Simulation summary

1. NaBr(100) [Fm-3m]/BaZrN2(001) [P4/nmm] stack, coincidence cell 2: r²SCAN+rVV10 work of interfacial separation 0.295 J/m^2, shortest distance across the interface 2.50 Å, interface dipole Δ 0.610 eV
2. SnO2(101) [P42/mnm]/Rb2S(111) [Fm-3m] stack: r²SCAN+rVV10 work of interfacial separation 0.470 J/m^2, shortest distance across the interface 2.89 Å, interface dipole Δ 2.52 eV